DFT results

| Formula | Theory | Remark | Length of the breaking Nb-Cl bond in the transition state [Å] | Cl–Si distance in the transition state, forming bond [Å] | Magnitude of the TS imaginary frequency with the slab atoms held fixed [cm-1] | Transition-state net Bader charge of the adsorbate [e] | Zero-point energy correction to the forward activation energy [eV] |
|---|---|---|---|---|---|---|---|
| *Nb(CH3)3Cl2 + *SiH3 → *Nb(CH3)3Cl + *SiH3Cl on Si-terminated NbSi2(10-12) | rev-vdW-DF2 | the barrier may be too low, as DFT didn't follow the whole path | 4.49 | 2.49 | 64 | -1.35 | -0.05 |